InNiTh in P6̄2m was studied in r2SCAN, where its unscreened free-carrier plasma energy ħω_p equals 2.84 eV, its minimum unscreened plasma energy over polarizations equals 2.40 eV, its lowest-energy plasmon equals 13.65 eV, its plasmonic quality factor −ε1/ε2 at 633 nm equals 0.00, its solar absorptance at zero transmittance equals 41 % and its luminous transmittance of a 10 nm thick film equals 18 %.